Simulation summary

Crystal  Space group  Case  Theory  Calculated lowest direct band-gap energy E$_{dir}$ [eV]
Mg$_{2}$SnTl$_{2}$Te$_{4}$  C2/m, no. 12  -  r2SCAN  1.416
Al$_{2}$GaAs$_{3}$  I-4m2, no. 119  at 1 GPa  B1WC  2.123
BiYLu$_{2}$O$_{6}$  R3, no. 146  -  AK13  4.093
K₃RbGe₂As₄  Cm, #8  uniaxially strained by +1% along [100]  PBEsol  0.969
Bi$_{3}$Al$_{2}$Ga  Imm2, no. 44  on the lattice of GaAl2Sb3  evGW@r2SCAN  0.458
CsHSe  I4mm, no. 107  -  HSEsol  3.414
Pb$_{5}$S$_{3}$Se$_{2}$  Immm, no. 71  -  HSE06  0.674
In$_{2}$BaTeSe$_{3}$  C2, no. 5  -3% biaxial strain in the (100) plane, other dimensions held  HSE06  2.560
CuScSSe  P3m1, no. 156  on the lattice of LuCuSSe  HSE03  2.155
SrBaS$_{2}$O$_{8}$  R-3, no. 148  on the lattice of BaSrSe2O8  PBEsol  5.574
CdZnGeSe4  I-4  -  DD-RSH-CAM  2.145
WTiBaO$_{6}$  P312, no. 149  -  DD-RSH-CAM  6.106